At the DD-r2SCAN level, a N–O defect pair (N_Si–O_i) in Si (elemental silicon) (spin state with total moment 1 μB for defect charge 0 and 0 μB for defect charge -1) (remark: such values missed their lab check) shows an emission linewidth at 0 K for hole capture by the -1 charge state of 0.20 eV.

At the DD-r2SCAN level, a vacancy of B in h-BN (space group P63/mmc) (net spin 1 μB at charge -2 and 0 μB at charge -3, in a metastable form at charge -3) (remark: an unsure charge correction; such values missed their lab check) shows an emission FWHM at 0 K for electron capture in charge state -2 of 0.43 eV and an emission linewidth at 0 K for hole capture by the -3 charge state of 0.47 eV.

According to HSE06, an Au dopant on a Si site in zincblende Si0.5Ge0.5 (ordered alloy, total magnetic moment 1 μB for q = 0 and 0 μB for q = -1) (remark: the spin is unsure; such values missed their lab check) has an emission FWHM at 0 K for electron capture in charge state 0 of 0.10 eV and an emission linewidth at 0 K for hole capture by the -1 charge state of 0.08 eV.

According to HISS, a Ni dopant on an Y site in cubic yttrium(III) oxide (space group Ia-3, No. 206) (Y site type: 6 × O at mean 2.28 Å, spin polarization 2 μB at q = -1 and 1 μB at q = -2, metastable minimum used for q = -1) (remark: one vibration describes it poorly; the host also self-traps holes; such values missed their lab check) has an emission linewidth at 0 K for hole capture by the -2 charge state of 0.49 eV.

At the DD-r2SCAN level, a C dopant on an O site in cassiterite (stannic oxide) (spin state with total moment 0 μB for defect charge 0 and 1 μB for defect charge -1) (remark: one charge is never the lowest (negative U); a lower electronic state was found; such values missed their lab check) shows an emission linewidth at 0 K for hole capture by the -1 charge state of 0.48 eV.

At the DD-r2SCAN level, a Nb–H defect pair (Nb_Hf–H_i) in monoclinic hafnium dioxide (space group P21/c, No. 14) (overall spin moment 0 μB when the defect charge is +2, 1 μB when it is +1, metastable arrangement when it is +1) (remark: the pair isn't bound at some charges; such values missed their lab check) shows an emission FWHM at 0 K for electron capture in charge state +2 of 0.59 eV.

At the HISS level, an Au dopant on a Mg site in MgO (magnesia) (spin state with total moment 1 μB for defect charge +2 and 2 μB for defect charge +1) (remark: the spin is unsure; a lower electronic state was found; such values missed their lab check) shows an emission FWHM at 0 K for electron capture in charge state +2 of 0.87 eV.

At the DD-r2SCAN level, Li on Ga's site next to Sc on Ga's site in wurtzite GaN (space group P63mc) (net spin 1 μB at charge -1 and 0 μB at charge -2) (remark: such values missed their lab check) shows an emission FWHM at 0 K for electron capture in charge state -1 of 0.47 eV and an emission linewidth at 0 K for hole capture by the -2 charge state of 0.35 eV.

At the DD-r2SCAN level, a vacancy–H defect pair (V_O–H_i) in ordered Hf0.5Zr0.5O2 (space group Pc, No. 7) (2Hf+1Zr-coordinated O site (mean 2.11 Å), net spin polarization 1 μB in the +2 charge state and 0 μB in the +1 charge state, +1 state taken in its metastable configuration) (remark: one charge is never the lowest (negative U); the pair isn't bound at some charges; the host also self-traps holes; such values missed their lab check) shows an emission linewidth at 0 K for hole capture by the +1 charge state of 0.48 eV.

According to r²SCAN, a Mo dopant on a Ga site in GaAs (gallium(III) arsenide) (spin state with total moment 1 μB for defect charge 0 and 0 μB for defect charge -1) (remark: the spin is unsure; one charge would lose its carrier to a band; such values missed their lab check) has an emission linewidth at 0 K for hole capture by the -1 charge state of 0.09 eV.

At the r²SCAN level, a C–N defect pair (C_Ge–N_Ge) in Ge (germanium) (spin state with total moment 1 μB for defect charge 0 and 0 μB for defect charge -1) (remark: such values missed their lab check) shows an emission FWHM at 0 K for electron capture in charge state 0 of 0.09 eV.

According to HISS, C on Si's site next to F on C's site in 4H-SiC (space group P63mc) (on the hexagonal site of Si and the quasi-cubic site of C, and after taking an electron on the hexagonal site of C and the hexagonal site of Si, net spin 1 μB at charge -2 and 0 μB at charge -3, in a metastable form at charge -3) (remark: one charge is never the lowest (negative U); such values missed their lab check) has an emission linewidth at 0 K for hole capture by the -3 charge state of 0.39 eV.

According to r²SCAN, a C dopant on an O site in monoclinic zirconium oxide (O site type: 3 × Zr at mean 2.09 Å, spin polarization 2 μB at q = +2 and 1 μB at q = +1, metastable minimum used for q = +1) (remark: one charge is never the lowest (negative U); the spin is unsure; such values missed their lab check) has an emission FWHM at 0 K for electron capture in charge state +2 of 0.51 eV.

At the HISS level, a Zn dopant on an Al site in sapphire (aluminium oxide) (spin state with total moment 1 μB for defect charge 0 and 0 μB for defect charge -1) (remark: such values missed their lab check) shows an emission FWHM at 0 K for electron capture in charge state 0 of 0.80 eV.

At the HSE06 level, interstitial P in GaP (gallium(III) phosphide) (overall spin moment 0 μB when the defect charge is +1, 1 μB when it is 0, metastable arrangement when it is +1) (remark: such values missed their lab check) shows an emission FWHM at 0 K for electron capture in charge state +1 of 0.12 eV and an emission linewidth at 0 K for hole capture by the 0 charge state of 0.13 eV.

According to DD-r2SCAN, Re on Al's site in wurtzite AlN (space group P63mc) (net spin 1 μB at charge -1 and 0 μB at charge -2, in a metastable form at charge -1) (remark: a lower electronic state was found; such values missed their lab check) has an emission linewidth at 0 K for hole capture by the -2 charge state of 0.47 eV.